DFT results

| crystal | space group | case | functional | remark | result |
|---|---|---|---|---|---|
| rhombohedral ZrTe2 | #166 | -1% biaxial strain in the (0001) plane | HSE06+D3(BJ) | - | DOS near EF (about ±0.2 eV) 0.222 states/eV per atom; mean magnitude of the group velocity on the Fermi surface 6.248 10⁵ m/s; energy relative to the unstrained structure 1.755 meV per atom; average of the two in-plane principal stresses (tension taken as positive) -0.818 GPa |
| GaAl2As3 | C222 | - | PBEsol | doubtful | me* 0.11 m₀ |